Computed values

Q: What does r2SCAN give for Zr$_{U}$ in orthorhombic UFeSi [Pnma] (25% Zr) (remark: doubtful)?
A: The spin polarisation near the Fermi level is 29.68 %, the total spin magnetic moment of the cell is 2.143 μB and the highest spin moment of any atom is 1.975 μB.

Q: What does r2SCAN+SOC give for neutral v$_{Nb}$ (next to 4 C) in trigonal AlNbCN [P3m1] (36-atom cell, from the pure elements) (remark: doubtful: it includes the strain energy of another functional's geometry)?
A: The formation energy E$_f$ is 6.17 eV.

Task: estimate the PBEsol result for SrS6 [C2/c].
Answer: E$_{form}$ -0.54 eV per atom

Task: estimate the HSE06+D3(BJ) result for monoclinic ordered NbTe0.5Se0.5S [Pm].
Answer: calculated electronic band gap 0.00 eV

Q: What does PET-OMat-S (machine-learned potential) give for Sc2Pd2Sn [P4/mbm]?
A: The modulus of rigidity (Hill average) is 36.47 GPa, the Young's modulus (Voigt–Reuss–Hill average) is 97.38 GPa, the elastic constant C$_{11}$ is 149.4 GPa, the elastic constant C$_{12}$ is 73.21 GPa, the elastic constant C$_{13}$ is 79.23 GPa and the elastic constant C$_{33}$ is 125.4 GPa.

Task: estimate the WC result for neutral v$_{K}$ in orthorhombic K$_2$NaI$_3$ [Immm] (30-atom cell) (remark: doubtful: the moment doesn't fit the electron count, so bands are partly filled on this k-mesh).
Answer: total spin magnetic moment of the cell 0.709 μB and highest spin moment of any atom 0.143 μB

Q: What does HSE06 give for a monoclinic TiV$_4$Cr(010) slab [C2/m] (4.1 Å film)?
A: The workfunction is 4.45 eV.

Q: What does SevenNet-0 (machine-learned potential) give for Rh$_{Si}$ (4-fold site) in benitoite-type BaSi$_4$O$_9$ (1 in 8)?
A: The energy of substitution is 7.88 eV.

Q: What does MS-B86bl give for Fe$_{Ni}$ (site 2 of 2) in tetragonal Sc$_4$CoNi$_3$ [P4/mmm] (1 in 12)?
A: The density of electronic states g(E) within roughly 0.4 eV on either side of the Fermi level is 0.586 states/eV per atom, the spin polarisation near the Fermi level is 3.20 % and the highest spin moment of any atom is 0.953 μB.

Task: estimate the r2SCAN result for Ge$_{In}$ (14-fold site) in tetragonal LaY$_2$In$_3$ [P4/mmm] (1 in 12).
Answer: cell parameter a 3.792 angstrom, c lattice constant 11.52 angstrom, doped-site bond distance d$_{avg}$, averaged over the 14 nearest neighbours 3.426 angstrom and per-atom volume change ΔV/V$_0$ -1.015 %

Task: estimate the r2SCAN result for InSnSb [P3m1] (remark: doubtful).
Answer: density of electronic states g(E) within roughly 0.4 eV on either side of the Fermi level 0.455 states/eV per atom

Task: estimate the HSE06 result for Se$_{As}$ (next to 1 B) in monoclinic Al$_4$B$_2$As$_3$Sb$_3$ [Cm] (11.1% Se).
Answer: calculated largest energy gap near the Fermi level 0.721 eV and calculated gap between the highest occupied and lowest unoccupied levels 0.000 eV

Task: estimate the r2SCAN result for neutral v$_{P}$ (site 3 of 8) in rhombohedral In$_3$Al$_5$P$_8$ [R3m] (48-atom cell) (remark: doubtful).
Answer: total spin magnetic moment of the cell 1 μB

Q: What does BEEF-vdW give for a tetragonal Ni$_3$Fe(110) slab [P4/mmm] (3.5 Å film) (remark: doubtful: it includes the strain energy of another functional's geometry)?
A: The specific surface energy is 2.17 J m-2.

Task: estimate the r2SCAN+rVV10 result for a rhombohedral PtNi$_2$Cu$_3$(0001) slab [R$\bar{3}$m] (6.3 Å film).
Answer: density of electronic states g(E) within roughly 0.2 eV on either side of the Fermi level 0.575 states/eV per atom and highest spin moment of any atom 0.846 μB

Task: estimate the DD-RSH-CAM result for Sc$_{Nb}$ in monoclinic YNbO$_4$ (1 in 4) (remark: doubtful).
Answer: calculated largest energy gap near the Fermi level 3.853 eV
Measurements on undoped YNbO4 (C2/c) find an optical gap of 4.4 eV (luminescence excitation spectrum).

Task: estimate the LDA result for monoclinic AgNiO$_2$ [C2/c].
Answer: net magnetization 0.17 μB per atom

Q: What does r2SCAN give for orthorhombic Sr$_4$Pt$_3$Ga [Pmm2]?
A: The density of electronic states g(E) within roughly 0.4 eV on either side of the Fermi level is 0.393 states/eV per atom.

Q: What does r2SCAN give for Pd substituting for Pt (site 3 of 4) in Fe2Pt9Au [P4/mmm] (1 in 36)?
A: The density of electronic states g(E) within roughly 0.4 eV on either side of the Fermi level is 0.730 states/eV per atom, the spin polarisation near the Fermi level is -11.80 %, the total spin magnetic moment of the cell is 40.03 μB and the highest spin moment of any atom is 3.582 μB.

Task: estimate the HSE06 result for a monoclinic Fe$_2$Pd$_8$Au(001) slab [C2/m] (11.8 Å film).
Answer: workfunction 4.40 eV

Q: What does HSE06 give for neutral v$_{Sn}$ in monoclinic SnSi$_3$ [Cm] (40-atom cell, Sn-rich) (remark: doubtful: it includes the strain energy of another functional's geometry)?
A: The formation energy E$_f$ is 2.64 eV.

Q: What does HSE06 give for a monoclinic Hf$_6$C$_3$N$_2$O(100) slab [C2/m] (20.5 Å film)?
A: The workfunction is 2.22 eV.

Q: What does PET-OMat-S (machine-learned potential) give for orthorhombic Ni$_3$Fe$_5$ [Cmmm]?
A: The modulus of rigidity (Hill average) is 49.79 GPa, the Young's modulus (Voigt–Reuss–Hill average) is 133.9 GPa, the ω$_{max}$(Γ) of the simulation cell is 296.0 cm-1, the ν$_{VRH}$ is 0.345, the speed of sound (longitudinal, polycrystalline) is 5.028 km/s and the shear sound speed (polycrystalline) is 2.448 km/s.

Q: What does HSE06 give for a (110)-oriented slab of Fe$_5$O$_8$ (about 10 Å thick, with Se for the outermost O)?
A: The valence band maximum below the vacuum level is 6.19 eV.

Q: What does rev-vdW-DF2 give for neutral He$_{i}$ in trigonal Cr$_3$N [P312] (24-atom cell)?
A: The density of electronic states g(E) within roughly 0.4 eV on either side of the Fermi level is 0.856 states/eV per atom.

Task: estimate the HSE06 result for the (110) surface of MgSc3Fe2 [P4/mmm] (8.8 Å film).
Answer: workfunction 3.57 eV

Q: What does PET-OMat-S (machine-learned potential) give for a neutral Cu vacancy in CuFe2Ge2 [Pmma] (30-atom cell, from the pure elements)?
A: The formation energy E$_f$ is 0.45 eV.

Task: estimate the r2SCAN+rVV10 result for tetragonal Cu$_2$MnSiSe$_4$ [I$\bar{4}$2m].
Answer: highest spin moment of any atom 4.404 μB

Task: estimate the PBEsol result for a rhombohedral Hf$_6$Zn$_7$(10$\bar{1}$1) slab [R$\bar{3}$m] (8.8 Å film).
Answer: workfunction 3.76 eV

Q: What does PBEsol give for neutral As$_{Pd}$ (12-fold site) in monoclinic Pd$_7$InSb$_2$As$_2$ [C2/m] (48-atom cell, from the pure elements)?
A: The formation energy E$_f$ is 1.44 eV.

Q: What does r2SCAN+SOC give for neutral v$_{Te}$ (4-fold site) in monoclinic Sc$_4$AsTe$_4$ [C2/m] (27-atom cell)?
A: The density of electronic states g(E) within roughly 0.4 eV on either side of the Fermi level is 0.469 states/eV per atom.

Task: estimate the r2SCAN result for Ta$_{Nb}$ in monoclinic Nb$_2$O$_3$ [C2/c] (25% Ta).
Answer: density of electronic states g(E) within roughly 0.4 eV on either side of the Fermi level 0.236 states/eV per atom